{"formula": "Gd3Al5O12", "sg": "Ia-3d", "xc": "DFT (r2SCAN)", "shear modulus [GPa]": 109, "Young's modulus [GPa]": 273}
{"formula": "Ba4Lu6O13", "sg": "Iba2", "xc": "DFT (r2SCAN)", "density [g/cm³]": 7.88, "energy above competing phases [meV/atom]": 64, "cohesive energy [eV/atom]": 6.54}
{"formula": "Hf3Ge2(211) surface", "sg": "P4/mbm", "xc": "DFT (r2SCAN)", "remark": "on (211), O next to Hf, H to Ge and Hf", "barrier to splitting adsorbed H2O in r2SCAN [eV]": 0.22, "transition-state energy for splitting H2O in r2SCAN [eV]": -1.169}
{"formula": "TaNb6Sb", "sg": "Pm-3", "xc": "DFT-PBEsol", "calculated band gap [eV]": 0.00}
{"formula": "Nb2WB2(111) surface", "sg": "P4/mbm", "xc": "DFT (r2SCAN)", "surface energy [J/m²]": 3.54}
{"formula": "Ti11IrB24(10-11) surface", "sg": "R-3m", "xc": "DFT (r2SCAN)", "surface energy [J/m²]": 2.76}
{"formula": "In4Sb3Se", "sg": "I-42m", "xc": "r2SCAN+rVV10", "volume [Å³ per atom]": 34.5}
{"formula": "Ga3SiCN3", "sg": "Pm", "xc": "r2SCAN+rVV10", "magnetic moment [μB per atom]": 0.00}
{"formula": "Gd3LuTa12O36(010) surface", "sg": "Cm", "xc": "DFT (r2SCAN)", "surface energy [J/m²]": 1.21}
{"formula": "BaNd2NiO5(010) surface", "sg": "Immm", "xc": "r2SCAN+U", "surface energy [J/m²]": 0.88}
{"formula": "Zr5Te4", "sg": "I4/m", "xc": "r2SCAN+rVV10", "surface energy of the lowest termination of the easiest face [J/m²]": 0.68, "work function of the lowest termination of the easiest face [eV]": 3.62}
{"formula": "SrCaGe", "sg": "Pnma", "case": "lithium interstitial (Li_{i})", "xc": "a hydrogen-like model (on r2SCAN+rVV10's band mass)", "remark": "a hydrogen-like estimate", "defect's donor level, below the conduction-band bottom [eV]": 0.01, "defect's deepest level, from the nearer band edge [eV]": 0.01}
{"formula": "Ca2Pt8P(140) surface", "sg": "Amm2", "xc": "DFT (r2SCAN)", "work function [eV]": 4.62}
{"formula": "BFO (BiFeO3)", "sg": "P4mm", "xc": "r2SCAN+U", "formation energy [eV per atom]": -1.52}
{"formula": "Sr3La(CN2)2F5(010) surface", "sg": "Cm", "xc": "r2SCAN+rVV10", "surface energy [J/m²]": 0.89}
{"formula": "LuSF", "sg": "R-3m", "xc": "DFT (r2SCAN)", "density [g/cm³]": 6.84, "energy above competing phases [meV/atom]": 22, "cohesive energy [eV/atom]": 5.95, "measured": "LuSF (hexagonal β, P63/mmc): density 6.73 g/cm³ (X-ray density)"}
{"formula": "EuNiN", "sg": "P42/mmc", "case": "neutral N vacancy", "xc": "DFT (r2SCAN)", "change of the net moment by a vacancy [μB]": 0.83}
{"formula": "Sr2Ti6O11N2", "sg": "C2/m", "xc": "derived from HSE06, and from the study of doping limits (r2SCAN, against HSE06's band edges)", "span between the two doping limits [eV]": 0.06}
{"formula": "Er2MgSe4 spinel", "case": "hydrogen interstitial (H_{i})", "xc": "the study of a defect (r2SCAN+rVV10, against HSE06's band edges)", "formation energy of interstitial H⁺ at the valence-band top [eV]": 0.48, "defect's formation energy in mid-gap, under the growth that favours it [eV]": 1.57}
{"formula": "Ho2Os2Al", "sg": "Immm", "xc": "DFT (r2SCAN)", "formation energy [eV per atom]": -0.48}
{"formula": "CaPd2Ag(116) surface", "sg": "I4/mmm", "xc": "DFT (r2SCAN)", "surface energy [J/m²]": 1.03}
{"formula": "TiGe", "sg": "Pnma", "case": "spin-unpolarized", "xc": "DFT (r2SCAN)", "volume [Å³ per atom]": 15.9}
{"formula": "BaGeTeO6", "sg": "P-6c2", "xc": "hybrid DFT (HSE06)", "calculated least direct gap [eV]": 5.26, "calculated band gap with spin-orbit coupling [eV]": 4.95}
{"formula": "RaSiO3", "sg": "P212121", "xc": "hybrid DFT (HSE06)", "calculated band gap [eV]": 5.76}